Simulation summary

[LDA] orthorhombic ordered Ag2CdIn0.5Ga0.5 (Cmmm): density of states within about 0.2 eV of the Fermi level = 0.277 states/eV per atom
[r²SCAN-L] tetragonal CrV7 (I4/mmm), (001)-plane biaxial strain: +3%, cell clamped out of plane: density of states within about 0.2 eV of the Fermi level = 1.765 states/eV per atom, energy relative to the unstrained cell = 30.29 meV/atom, mean in-plane stress, positive in tension = 11.75 GPa